First-principles data

[hybrid DFT (HSE06)] FeRh2Al3 (P4/mmm), neutral Rh vacancy, 24-atom cell: DOS within ~0.4 eV of EF = 0.199 states/eV per atom
[r2SCAN-L] Ti2AgAl3 (C2/m): DOS within ~0.4 eV of EF = 0.519 states/eV per atom